DFT results

According to r2SCAN+rVV10, CsAgAl$_2$Br$_8$ (P$\bar{3}$) has a m$_h$* (ab plane) of 3.5 m₀ and a hole effective mass along the c axis of 8.9 m₀. At the r2SCAN+rVV10 level, C$_{24}$H$_{32}$N$_2$O$_4$ (P$\bar{1}$) shows an effective mass of holes at 6° to the a-axis of 3.1 m₀, a hole mass 6° off the (010) normal of 13 m₀ and a hole effective mass at 3° from the normal to the ab plane of 40 m₀. At the r2SCAN+rVV10 level, C$_8$H$_{16}$N$_2$O$_3$ (P$\bar{1}$) shows a hole eff. mass (2° from [1$\bar{1}$$\bar{1}$]) of 4.1 m₀ and a hole eff. mass (16° from [11$\bar{1}$]) of 25 m₀. According to DFT-r2SCAN, Ca2B5O9Br (Pnn2) has an effective hole mass parallel to a of 3.9 m₀, a hole effective mass along the b axis of 9.6 m₀ and a hole effective mass along the c axis of 15 m₀. According to DFT-r2SCAN, Sc$_2$Zr$_8$O$_{19}$ (P$\bar{4}$m2) has a m$_h$* (ab plane) of 7.1 m₀ and a hole effective mass along the c axis of 5.5 m₀. At the r2SCAN+rVV10 level, RbLaBeSe$_3$ (Cmcm) shows an effective hole mass parallel to a of 0.50 m₀, a hole effective mass along the b axis of 4.9 m₀ and a hole effective mass along the c axis of 11 m₀. According to DFT-r2SCAN, MgZnO$_2$ (R$\bar{3}$m) has a m$_h$* (ab plane) of 2.5 m₀ and a hole effective mass along the c axis of 1.9 m₀. At the r2SCAN+U level, Li$_5$CrBr$_2$Cl$_6$ (Cmmm) shows an effective hole mass parallel to a of 0.73 m₀ and a hole effective mass along the b axis of 6.3 m₀. According to r2SCAN+rVV10, Lu$_2$CBr$_2$ (R$\bar{3}$m) has a m$_h$* (ab plane) of 1.1 m₀ and a hole effective mass along the c axis of 17 m₀. According to r2SCAN+U, Li$_4$MnSnW$_2$O$_{12}$ (P1) has a hole eff. mass (12° from [1$\bar{1}$0]) of 3.1 m₀, a hole eff. mass (15° from [110]) of 8.4 m₀ and a hole effective mass m$_h$* normal to the (001) plane of 17 m₀. According to r2SCAN+rVV10, PoCl (C2/m) has a hole effective mass at 7° from the normal to the ab plane of 0.48 m₀, a hole effective mass along the b axis of 2.8 m₀ and an effective mass of holes at 7° to the a-axis of 8.0 m₀. At the r2SCAN+rVV10 level, Ca$_2$MnSe$_3$ (Cmcm) shows a hole effective mass along the c axis of 1.7 m₀, a hole effective mass along the b axis of 4.7 m₀ and an effective hole mass parallel to a of 17 m₀. According to r2SCAN+rVV10, PtGeS4 (P2/m) has a hole effective mass m$_h$* normal to the (001) plane of 0.45 m₀, a hole effective mass along the b axis of 2.1 m₀ and an effective hole mass parallel to a of 2.4 m₀. According to r2SCAN+rVV10, C$_{11}$H$_{13}$N$_5$ (C2/c) has a hole eff. mass (3° from [10$\bar{1}$]) of 2.3 m₀, a m$_h$* (23° from a*) of 4.7 m₀ and a hole effective mass along the b axis of 5.8 m₀. At the r2SCAN+U level, KNiGa2(PO4)3·2H2O (C2/c, monoclinic) shows an effective mass of holes at 12° to the a-axis of 3.2 m₀, a hole effective mass along the b axis of 7.5 m₀ and a hole effective mass at 12° from the normal to the ab plane of 14 m₀. According to DFT-r2SCAN, Cd$_2$PtPuO$_6$ (C2/m) has a hole effective mass along the b axis of 1.4 m₀ and a hole effective mass along the c axis of 2.2 m₀. According to DFT-r2SCAN, Mg2TaPt3Sb3 (Cc) has a valence-band hole effective mass at an angle of 2° to c of 0.23 m₀, a hole effective mass along the b axis of 0.60 m₀ and a m$_h$* (2° from a*) of 1.2 m₀. At the r2SCAN+rVV10 level, RbAgThCl$_6$ (P$\bar{3}$1c) shows a m$_h$* (ab plane) of 31 m₀. According to r2SCAN+rVV10, KH$_2$Br (Pmmn) has an effective hole mass parallel to a of 1.5 m₀, a hole effective mass along the b axis of 3.5 m₀ and a hole effective mass along the c axis of 12 m₀. According to DFT-r2SCAN, TlNbWO$_6$ (Imma) has a hole effective mass along the b axis of 1.3 m₀, a hole effective mass along the c axis of 2.7 m₀ and an effective hole mass parallel to a of 4.3 m₀. At the r2SCAN+U level, Na$_2$Ce$_3$Br$_8$ (P1) shows an effective hole mass parallel to a of 0.84 m₀, a hole eff. mass (11° from [01$\bar{1}$]) of 13 m₀ and a hole eff. mass (10° from [011]) of 34 m₀. At the DFT-r2SCAN level, KLiY2O4 (Cmcm) shows a hole effective mass along the c axis of 1.7 m₀, an effective hole mass parallel to a of 5.9 m₀ and a hole effective mass along the b axis of 13 m₀. According to DFT-r2SCAN, Zn$_3$InAlO$_6$ (R3m) has a m$_h$* (ab plane) of 1.5 m₀. According to r2SCAN+rVV10, vanadyl trifluoride (P2$_1$/c) has a hole effective mass along the b axis of 13 m₀, an effective mass of holes at 19° to the a-axis of 18 m₀ and a hole effective mass at 19° from the normal to the ab plane of 29 m₀. At the DFT-r2SCAN level, Pm$_2$GaSbO$_7$ (Imma) shows an effective hole mass parallel to a of 2.1 m₀, a hole effective mass along the b axis of 3.2 m₀ and a hole effective mass along the c axis of 6.6 m₀. At the r2SCAN+U+rVV10 level, TlCdCoCl$_5$ (C2/c) shows a hole eff. mass (7° from [101]) of 1.9 m₀, a hole eff. mass (3° from [10$\bar{1}$]) of 2.8 m₀ and a hole effective mass along the b axis of 3.2 m₀. According to r2SCAN+rVV10, DyHBr$_2$ (R3m) has a m$_h$* (ab plane) of 1.6 m₀ and a hole effective mass along the c axis of 0.90 m₀. At the r2SCAN+rVV10 level, C13H15ClN2O6 (P21) shows a hole effective mass along the b axis of 46 m₀. According to DFT-r2SCAN, Sr$_3$Sc$_2$O$_5$Cl$_2$ (I4/mmm) has a m$_h$* (ab plane) of 1.2 m₀. According to DFT-r2SCAN, YbAlAsO (Pmc21) has a hole effective mass along the c axis of 6.0 m₀, a hole effective mass along the b axis of 10 m₀ and an effective hole mass parallel to a of 39 m₀. According to r2SCAN+rVV10, YInTe$_2$ (P2/m) has a valence-band hole effective mass at an angle of 8° to c of 0.24 m₀, a hole effective mass along the b axis of 0.36 m₀ and a m$_h$* (8° from a*) of 1.6 m₀. At the r2SCAN+rVV10 level, LaSbS$_2$Br$_2$ (P2$_1$/c) shows a m$_h$* (3° from a*) of 1.2 m₀, a hole effective mass along the b axis of 4.2 m₀ and a valence-band hole effective mass at an angle of 3° to c of 5.4 m₀.